Simulation summary

| formula | space group | system | method | remark | result |
|---|---|---|---|---|---|
| NbMo₂O₈ | P3̄m1, trigonal | - | SCAN | - | mean density of states in a window of roughly ±0.4 eV centred on EF 0.281 states/eV per atom |
| carbon dioxide (CO₂) | R3̄c, rhombohedral | at 2 GPa | HSE06+D3 | - | computed VBM–CBM gap 8.55 eV |
| C₂₆H₁₈Se₂ | P1̄, triclinic | at 2 GPa | r2SCAN+D3(BJ) | - | largest Se–ligand distance in the first coordination shell 1.927 Å; volume change -11.17 % |
| LaTaSbO₆ | P312, trigonal | on the lattice of LaRuSbO6 | vdW-DF-cx | - | mean density of states in a window of roughly ±0.2 eV centred on EF 0.470 states/eV per atom |
| LaCu₃O₄ | Pm3̄n, cubic | at 8 GPa | HSEsol+SOC | - | computed VBM–CBM gap 0.00 eV |
| CdHg2Te3 | P-3m1 | - | PBEsol | - | compression modulus 58 GPa |
| FeIr₄ | C2/m, monoclinic | -3% biaxial strain in the (001) plane, other dimensions held | PBEsol | - | mean density of states in a window of roughly ±0.4 eV centred on EF 0.948 states/eV per atom; largest local magnetic moment (spin contribution) 1.856 Bohr magnetons; E_strained − E_unstrained 65.47 meV atom⁻¹; average in-plane stress (tensile positive) -27.88 GPa |
| Zn₂Hg₂SeTe₃ | Cm, monoclinic | - | PBEsol | doubtful: it relaxed to a cell whose proportions differ from the given one's by over 8% | heat of formation -0.29 eV per atom |
| In2Ga3As2Sb3 | R3m | +1.6% biaxial strain in the (0001) plane | HSE06 | - | computed VBM–CBM gap 0.00 eV |
| Ba₂Pd₄As₃Sb | P4̄m2, tetragonal | - | r2SCAN | - | a 4.589 Å; cell length c 10.43 Å; mass density 7.914 g/cc; mean NN distance 2.780 Å |
| PtPdSi | P4/nmm | - | vdW-DF3-opt1 | doubtful: it includes the strain energy of another functional's geometry | total energy with respect to the Pnma structure 88.74 meV atom⁻¹ |
| Ta₂Re | I4/mmm, tetragonal | - | RPA@r2SCAN | - | heat of formation -0.37 eV per atom |